Si, Fe–Ge defect pair (Feᵢ–Ge_Si), charge +1, spin 3/2, about Cs symmetry, nucleus: Si with 4 Si at 2.35 to 2.39 Å and 1 Fe at 2.78 Å, 2.78 Å from the atom with the most spin, mean of 2 alike / PBEsol on HSE06 geometries / spin-up minus spin-down electron count in the atom's Voronoi cell: -0.004 electrons